β-Si3N4(0001) terminated with 6.0 NH2 and 6.0 NH groups per nm², reaction Si-N-H* + WF6 → Si-N-WF5* + HF (next cycle's ligand exchange; following N-H* + SiCl4 → N-SiCl3* + HCl and then N-SiCl3* + NH3 → N-SiCl2(NH2)* + HCl and then N-SiCl2(NH2)* + NH3 → N-SiCl(NH2)2* + HCl and then N-SiCl(NH2)2* + NH3 → N-Si(NH2)3* + HCl; the grafted Si is bonded to one NH of the surface), simulation box cross-sectional area: 1.50 nm2
functional: r2SCAN+rVV10
W-N distance at the transition state (a bond that the reaction forms): 2.14 Å
N-H distance at the transition state (a bond that the reaction breaks): 1.21 Å
W-F distance at the transition state (a bond that the reaction breaks): 2.59 Å
lower bound on the transition state's imaginary frequency: 370 cm-1